{"compound": "free-standing ZrO₂ slab (parent phase: polar orthorhombic Pca21, orientation: (101), cation layers: 8)", "system": "polar axis c, with 3 × (O added as a peroxide) on each face per 37 Å² cell", "method": "r2SCAN+rVV10", "remark": "not checked against measurements", "spacing between cation layers 7 and 8 (counted from the polarization's positive face) [Å]": 1.787}
{"compound": "free-standing Hf₀.₅Zr₀.₅O₂ slab (parent phase: polar orthorhombic Pca21, orientation: (001), cation layers: 12)", "system": "polar axis c, Hf and Zr in alternate planes, 1×2 cell, with 1 × (O²⁻ added on the positive face and O²⁻ taken off on the negative face) per 53 Å² cell", "method": "r2SCAN+rVV10", "remark": "not checked against measurements", "spacing between cation layers 7 and 8 (counted from the polarization's positive face) [Å]": 2.528, "spacing between cation layers 8 and 9 (counted from the polarization's positive face) [Å]": 2.527, "spacing between cation layers 9 and 10 (counted from the polarization's positive face) [Å]": 2.530, "spacing between cation layers 10 and 11 (counted from the polarization's positive face) [Å]": 2.543, "spacing between cation layers 11 and 12 (counted from the polarization's positive face) [Å]": 2.715}
{"compound": "free-standing HfO₂ slab (parent phase: polar orthorhombic Pca21, orientation: (101), cation layers: 12)", "system": "polar axis c, bare", "method": "r2SCAN+rVV10", "remark": "not checked against measurements; it may have no barrier to the lower form; only metastable", "spacing between cation layers 7 and 8 (counted from the polarization's positive face) [Å]": 1.843, "spacing between cation layers 8 and 9 (counted from the polarization's positive face) [Å]": 1.828, "spacing between cation layers 9 and 10 (counted from the polarization's positive face) [Å]": 1.871, "spacing between cation layers 10 and 11 (counted from the polarization's positive face) [Å]": 1.944, "spacing between cation layers 11 and 12 (counted from the polarization's positive face) [Å]": 1.600}